DFT results

| Compound | Symmetry | Case | Theory | Result |
|---|---|---|---|---|
| MgGeO2 | No. 156 | - | HSE06@PBE | calculated band-gap energy 2.53 eV |
| GeS | - | sheet | PBE | valence band maximum below the vacuum level 5.08 eV |